First-principles data

PET-OMat-S (machine-learned potential) run on IrRh3 (space group Pm-3m) finished: bulk modulus B = 268 GPa
DFT (PBEsol) run on In4GaSb5 (space group I-4) finished: bulk modulus B = 44 GPa
SevenNet-0 (machine-learned potential) run on CaAuO2 (space group #65), in the SrAuO2 lattice finished: bulk modulus B = 61 GPa
DFT (PBEsol) run on Sr2AuAl (space group #38) finished: bulk modulus B = 34 GPa
DFT (PBEsol) run on Ag3AuS6 (space group #1) finished: bulk modulus B = 42 GPa
DFT (PBEsol) run on Ru2SiGe (space group P21) finished: bulk modulus B = 212 GPa
HSE06 hybrid DFT run on TaPd2Ni (space group I4/mmm) finished: bulk modulus B = 235 GPa
rVV10 run on C4H8N2S2 (space group C2/c) finished: bulk modulus B = 16 GPa
DFT (PBEsol) run on In4As3Sb (space group #115) finished: bulk modulus B = 53 GPa
HSE06 hybrid DFT run on Ti2Te (space group #194) finished: bulk modulus B = 108 GPa
DFT (PBEsol) run on Ni3Te4 (space group R-3m) finished: bulk modulus B = 80 GPa
PET-OMAD-S (machine-learned potential) run on LiTiNO (space group #59) finished: bulk modulus B = 155 GPa
PET-OMat-S (machine-learned potential) run on CuSc4MnSe8 (space group R3m) finished: bulk modulus B = 59 GPa
PET-OMat-S (machine-learned potential) run on Hf3ZrIn2C2 (space group #164), ordered P-3m1 structure with 17% unlike-atom pairs finished: bulk modulus B = 121 GPa
PET-OMat-S (machine-learned potential) run on Si4Ge7C5 (space group Pm) finished: bulk modulus B = 66 GPa
DFT (PBEsol) run on Sc3Cu4 (space group #139) finished: bulk modulus B = 92 GPa
r2SCAN meta-GGA run on Rh2Ga2Sn (space group #164) finished: bulk modulus B = 142 GPa
r2SCAN meta-GGA run on CdMg2S2Se (space group #160) finished: bulk modulus B = 57 GPa
PET-OMat-S (machine-learned potential) run on SrMnZnP (space group #129) finished: bulk modulus B = 51 GPa
r2SCAN meta-GGA run on Hf2TiGeO8 (space group #65) finished: bulk modulus B = 239 GPa
r2SCAN meta-GGA run on MoCoSi (space group #62) finished: bulk modulus B = 262 GPa
r2SCAN meta-GGA run on KAcFeH6 (space group P3m1) finished: bulk modulus B = 39 GPa
AFQMC run on PbZrS3 (space group #221) finished: bulk modulus B = 86 GPa
rVV10 run on C12H10Br2CdN2O4 (space group #2) finished: bulk modulus B = 17 GPa